Calculated properties

[HSE] La5PSe4 in I4/mmm, tetragonal, neutral lanthanum monovacancy (next to 1 P and 5 Se), 30-site supercell: mean density of states in a window of roughly ±0.4 eV centred on EF = 0.360 states/eV per atom
[HSE] BaRh6Ge4 in P-6m2, neutral N interstitial, 33-atom cell: mean density of states in a window of roughly ±0.4 eV centred on EF = 0.279 states/eV per atom
[GGA-PBEsol] Fe5GaP in P4/mmm, tetragonal, nickel-on-iron substitution (12-fold site), 1 in every 20 substituted: mean density of states in a window of roughly ±0.4 eV centred on EF = 0.836 states/eV per atom, electron spin polarization in an energy window around EF = -61.90 %, net spin magnetisation per cell = 37.61 μB, largest on-site spin moment = 2.356 μB
[AM05] Ag5Al in P4/mmm, tetragonal, neutral aluminum-on-silver antisite defect (site 3 of 3), 24-site supercell: mean density of states in a window of roughly ±0.4 eV centred on EF = 0.256 states/eV per atom
[r²SCAN+rVV10] Mg14CrGa in P-6m2, hexagonal: mean density of states in a window of roughly ±0.4 eV centred on EF = 0.343 states/eV per atom, electron spin polarization in an energy window around EF = -6.09 %, largest on-site spin moment = 4.228 μB
[OFR2] SrCaIr2Si2 in P4mm, neutral Sr vacancy, 24-atom cell: mean density of states in a window of roughly ±0.4 eV centred on EF = 0.479 states/eV per atom
[r²SCAN] Ag4Cu5 in P3m1, trigonal, magnesium-on-silver substitution (site 2 of 4), 25% Mg-doped: mean density of states in a window of roughly ±0.4 eV centred on EF = 0.285 states/eV per atom
[GGA-PBEsol] LaYRh2Ge4 in C2/m, monoclinic, tin-on-germanium substitution (site 2 of 3), 1 in every 16 substituted: mean density of states in a window of roughly ±0.4 eV centred on EF = 0.434 states/eV per atom
[HSE] La4RhPd in P4/mcc, tetragonal, neutral oxygen at an interstitial site, 24-site supercell (remark: doubtful: the average over energy may be far from the value at the Fermi level itself, and can even change the other way): mean density of states in a window of roughly ±0.4 eV centred on EF = 0.885 states/eV per atom
[GGA-PBEsol] RaWF6 in R-3m, rhombohedral, neutral lithium at an interstitial site, 24-site supercell (remark: doubtful: it relaxed to a cell whose proportions differ from the given one's by over 8%): mean density of states in a window of roughly ±0.4 eV centred on EF = 1.001 states/eV per atom
[optB88-vdW] Al4Zr2C5 in R-3m, Pt substituting for Al (site 2 of 2), 6.25% Pt: mean density of states in a window of roughly ±0.4 eV centred on EF = 0.190 states/eV per atom
[GGA-PBEsol] Hf5Fe2Au in I4/mcm, tetragonal: mean density of states in a window of roughly ±0.4 eV centred on EF = 0.903 states/eV per atom